DFT results

At the PBE0-D3(BJ)//ωB97X-D3(BJ) level, the gas-phase dissociative ionization e⁻ + GeF4(SMe2) → GeF3(SMe2) + F⁺ + 2 e⁻ (remark: not checked against measurements) shows a thermochemical threshold energy at 0 K of 22.28 eV.
According to rev-vdW-DF2, a bilayer of α-In2Se3-type Ga2Se3 (fourfold side down) midway between AbBcA BcCaB and AbBcA CaAbC stacking (sites lettered from the bottom, anions in capitals) (remark: not checked against measurements; rough, as the gap is nearly or fully closed; sensitive to the choice of valence shells) has an energy relative to AbBcA BcCaB stacking of 21.64 meV per unit cell and an interlayer spacing between the facing atomic planes of 3.285 Å.